Task: estimate the RPBE//r2SCAN+rVV10 result for the reaction C(CH3)3* → H* + CH2C(CH3)2(g) (β-hydride elimination; the group's β H atom goes to the In atom that bore the alkyl) at two bonded surface atoms (In-C(CH3)3 and bare P) on otherwise clean 2×2-reconstructed InP(111)A (surface supercell of 1.80 nm²) (remark: not checked against measurements).
Answer: desorption energy of the gaseous product -0.07 eV